formula & system & theory & remark & result \\
\hline
Al(CF3)Cl2⁻(g) → AlCl2(g) + CF3⁻(g) & - & ωB97M-V//ωB97X-D3(BJ) & not checked against measurements & dissociation energy D_0 3.07 eV \\
interstitial O in a stack of monoclinic HfO2(010) between Mo(110) electrodes with 5.6 more O per nm² & distance to the outermost electrode plane 1.5 Å, interface 2, sheet density 9.4×10¹³ cm⁻² & LAK & one site in one model & number of electrons transferred from the defect to the electrode (Bader) -0.97; Q_Bader(O) -1.24 e \\
rutile TiO2 with 4 Ti replaced by Al and 2 oxygen vacancies in a supercell of 8 formula units & stress-free P1 phase, most stable arrangement tested, ideal rutile frame with a ≤ b, single-domain state at fixed strain and 0 K & r2SCAN+rVV10 with PBEsol's Born charges and ε∞ & this method missed its lab check; the rutile cell is probably only metastable; undoped rutile TiO2 comes out much too soft & dielectric constant along b between fields of ±1 MV/cm 26.2; electric-field-induced polarisation at 1 MV/cm along the stiffer of +b and −b 2.20 μC/cm2; stored energy density U under an electric field of 1 MV/cm in the less polarizable sense along b 1.09 J/cm³; induced polarisation along the b axis at 1 MV/cm (softer polarity) 2.25 μC/cm2; ESD at 1 MV/cm along b (softer bias polarity) 1.13 J/cm³ \\
N vacancy with added H near the interface of pseudomorphic Al0.25Ga0.75N on GaN(0001) & distance from interface 1 1.6 Å, within GaN, (0001) Ga-face in contact with Al0.25Ga0.75N & HSE & one site in one model; the passivant doesn't stay bonded at the defect; not checked against measurements & defect passivation energy with a reservoir of H2 molecules and a mid-gap Fermi level in GaN (negative for an exothermic reaction) 0.13 eV \\